We ran r²SCAN on BaLaV2O6 (P4/mmm) and found that its site magnetic moment (max.) is 1.10 μB, its volume magnetization μ0M is 0.00 T and its Fermi-level spin polarization magnitude is 0.0 %.
We ran r²SCAN on Sr2CuTiO5 (P4/mmm) and found that its site magnetic moment (max.) is 0.61 μB, its volume magnetization μ0M is 0.00 T and its lowest energy among non-FM spin configurations, referenced to FM is -33 meV per magnetic atom.
We ran PBE on Cu4Be3B3S10 (C2) and found that its site magnetic moment (max.) is 0.10 μB, its volume magnetization μ0M is 0.03 T, its Fermi-level spin polarization magnitude is 29 % and its lowest energy among non-FM spin configurations, referenced to FM is 1 meV per magnetic atom.
When Cs3EuAlTe4 (P1) is calculated with PBE, the site magnetic moment (max.) is 6.87 μB, the volume magnetization μ0M is 0.18 T and the lowest energy among non-FM spin configurations, referenced to FM is 0.0 meV per magnetic atom.